Calculated properties

Q: What does PBEsol give for a single Cu adatom at a B-type step on Cu(111) with W in every other edge site (remark: the adatom is partly embedded, or the surface buckles under it; the added element's arrangement is assumed)?
A: The distance to the nearest Cu atom (at the step's foot) is 2.33 Å, the Bader charge (at the step's foot) is -0.11 e and the magnitude of its Hirshfeld spin moment (at the step's foot) is 0.05 μB.